DFT results

r2SCAN+rVV10 gives CuIn6Sb2 (P-62m) a minimum copper–indium bond distance d<sub>min</sub> of 2.83 Å and a minimum indium–antimony bond distance d<sub>min</sub> of 3.05 Å.
r2SCAN+rVV10 gives Cs2PbBr2F2 (I4/mmm) a minimum lead–fluorine bond distance d<sub>min</sub> of 2.46 Å, a minimum lead–bromine bond distance d<sub>min</sub> of 3.02 Å and a minimum cesium–fluorine bond distance d<sub>min</sub> of 3.29 Å.